{"formula": "Si solute at the (10-11)[1-210] symmetrical tilt grain boundary in hcp Ru", "case": "A = 0.66 nm² per solute", "xc": "r²SCAN", "remark": "not checked against measurements", "E(solute at its most stable site on either fracture surface) − E(solute on a substitutional site in bulk Ru) [eV]": -1.44}
{"formula": "Mn at the coincidence-site interface formed by Ru(0001) and 3C-SiC(111) with Si termination", "case": "0.76 nm² of interface per solute atom, surface cell ratio 4:3, relative rotation 30°, residual SiC strain 1.4% / 1.4%", "xc": "r²SCAN", "remark": "not checked against measurements; an idealized interface, with no sites tried inside the SiC; includes a transfer of charge that parted faces wouldn't have", "free-surface segregation energy, solute on the SiC fracture surface, referenced to a substitutional site in bulk ruthenium (negative if bound) [eV]": -0.12}
{"formula": "S at the coincidence interface of Ru(0001) with β-Si3N4(0001)", "case": "one solute atom per 1.58 nm², matched at 25:3 surface cells, rotated by 30°, Si3N4 strained by 2.6% and 2.6%", "xc": "r²SCAN", "remark": "not checked against measurements; an idealized interface, with no sites tried inside the Si3N4", "free-surface segregation energy of a solute from a substitutional site in bulk Ru to the Ru fracture surface (negative if bound) [eV]": -4.76}